Q: What does hybrid DFT (HSE06) give for Mg on In's site in free-standing monolayer InSe (remark: not checked against measurements)?
A: The formation energy when neutral (from hcp Mg and solid In) is 0.00 eV.

Task: estimate the harmonic transition-state theory on rev-vdW-DF2 result for the decomposition of adsorbed BH2N(C(CH3)(NCH3))(CH3) to adsorbed BHN(C(CH3)(NCH3))(CH3) and adsorbed H over Cu(111) (remark: this method missed its lab check on barriers).
Answer: log10 of the forward rate constant in s⁻¹ (200 °C) 6.6, log10 of the forward rate constant in s⁻¹ (300 °C) 7.8, log10 of the forward rate constant in s⁻¹ (400 °C) 8.6, log10 of the backward rate constant in s⁻¹ (300 °C, per site at unit coverages) 11.0 and log10 of the reaction probability per collision from the gas (300 °C) -1.4

Task: estimate the PBEsol at r2SCAN's lattice result for a H interstitial defect (H_i) in MgO (charge +1, C3v symmetry, local vibrational mode: the highest of 2, mainly a stretch of O-H).
Answer: harmonic wavenumber 3218 cm-1

Q: What does hybrid DFT (HSE06) give for FeB-type YPt (Pnma) (relaxed using the r2SCAN functional, b the shortest axis and a the longest)?
A: The ballistic conductance per area (across the (111) plane) is 0.467 ×10¹⁵ S/m².

Task: estimate the HISS result for fluorine substituting for oxygen in amorphous gallium zinc oxide with Ga:Zn = 1:5 (oxygen position formerly bound to four zinc atoms at 1.82, 2.05, 2.12 and 2.18 Å, Fermi level at the bottom of the conduction band, relative to half a molecule each of F2 and O2) (remark: a learned potential made the glass; not checked against measurements; one site in one model).
Answer: formation energy (charge +1) -0.38 eV and formation energy (charge -1) -0.57 eV

Q: What does transition-state theory on ωB97M(2)//PBE0-D3(BJ) give for the gas-phase reaction SbH2(nPr) → SbH + C3H8 (remark: not checked against measurements; the products need a change of spin)?
A: The log10 of the high-pressure rate constant in s⁻¹ (200 °C) is -6.7, the log10 of the high-pressure rate constant in s⁻¹ (300 °C) is -3.1 and the log10 of the high-pressure rate constant in s⁻¹ (400 °C) is -0.6.

Q: What does DFT (r2SCAN) give for an O atom (bonded to 2 In, 1 Ga and 1 Zn; 2.43 Å from the defect) at interstitial H (charge -1; as H on metal; nearest metals In at 1.9 Å, In at 1.9 Å, In at 2.4 Å, Zn at 2.7 Å and In at 3.0 Å) in amorphous indium gallium zinc oxide with an atomic ratio of In:Ga:Zn = 10:1:1 (remark: not checked against measurements; a learned potential made the glass; usually not the lowest form at this charge; without the cell's charged background, about 0.2 eV higher per unit of positive charge; with the core hole its sign may differ)?
A: The initial-state O 1s binding-energy shift (relative to its element's mean in the defect-free film) is 0.53 eV and the initial-state O 1s binding-energy shift (relative to the same atom without the defect) is 0.12 eV.

Task: estimate the DFT (r2SCAN) result for an O atom (bonded to 3 In and 1 Ga at 1.89 to 2.27 Å) in InGaZnO4 (amorphous, quench rate = 270 K/ps) (quenched sample no. 5, free of defects) (remark: such values missed their lab check; a learned potential made the glass; the sign means little, as η is near 1).
Answer: quadrupole coupling C_Q of ¹⁷O 2.00 MHz and field-gradient asymmetry η 0.99

Task: estimate the r2SCAN+rVV10//rev-vdW-DF2 result for Ti(N(CH3)2)2Cl2 adsorbed on N/Ti-terminated TiN(100) (remark: the same calculation in rev-vdW-DF2 missed its lab check).
Answer: adsorption energy (negative if bound) -3.93 eV and formation energy (against Ti(s), CH4(g), NH3(g), HCl(g) and H2(g)) -3.62 eV

Q: What does PBEsol ΔSCF on r2SCAN+rVV10 geometries give for an F atom (bonded to Nb; accepting an H bond from O; one of 4 alike) of intact adsorbed NbF5 on α-cristobalite SiO2(101) with 4.9 single silanols per nm² (coverage 0.61 per nm²) (remark: its lab check passed, but had no case like this)?
A: The core-level F 1s binding energy (from the vacuum level of the adsorbate-free surface, calibrated to one measured line) is 691.43 eV.

Q: What does DD-RSH-CAM give for Si on Ga's site in wurtzite GaN (P63mc)?
A: The distance from the Si atom to its nearest neighbour, N (charge +1) is 1.78 Å and the displacement of the Si atom from the lattice site (charge +1) is 0.00 Å.

Q: What does RPBE + Boltzmann transport give for Pt2Mo-type VNi2 (Immm) (remark: the same calculation in r2SCAN missed its lab check)?
A: The phonon-limited resistivity at 673 K (along a) is 26.7 μΩ cm, the phonon-limited resistivity at 673 K (along b) is 35.6 μΩ cm, the phonon-limited resistivity at 673 K (along c) is 107 μΩ cm and the phonon-limited resistivity at 673 K (averaged over directions) is 40.1 μΩ cm.